Calculated properties

crystal; space group; theory; remark; magnetic moment per atom [μB/atom]
Ba₈Mn₄Ta₂Sb₂O₂₃; No. 119; DFT (r2SCAN); -; 0.0
vanadium diantimonide; No. 140; DFT (r2SCAN); -; 0.0
Cr₂CuAs₂; No. 11; r2SCAN+rVV10; the magnetic order is undecided; 0.3
molybdenum(VI) sulfide; No. 1; r2SCAN+rVV10; -; 0.0
Sr₂La₃Ti₂V₂N₁₀; No. 139; DFT (r2SCAN); -; 0.0
Ta6GeBi; P4/nmm; DFT (r2SCAN); -; 0.0
K₂Cu₄NiCoS₅; No. 119; DFT (r2SCAN); -; 0.0
PbZrF₈; No. 119; DFT (r2SCAN); -; 0.0
Li₂PtCu; No. 216; DFT (r2SCAN); -; 0.0
GaGeO₃; No. 162; DFT (r2SCAN); -; 0.0
LiZr₂PS₂; No. 194; DFT (r2SCAN); -; 0.0
Cs₅Ni₂Fe₃O₁₀; No. 5; r2SCAN+U; -; 0.0